DFT results

r²SCAN gives dissolved Pd in Hf (P63/mmc) (remark: this method missed its lab check on differences between solutes) an equilibrium vacancy-mechanism diffusion activation energy Q, measured from its lowest-energy site of 3.20 eV.
r²SCAN gives La impurity in W (Im-3m) (remark: this method missed its lab check on differences between solutes; may not be converged with the cell's size; this route is in doubt) an equilibrium vacancy-mechanism diffusion activation energy Q, measured from its lowest-energy site of 4.86 eV.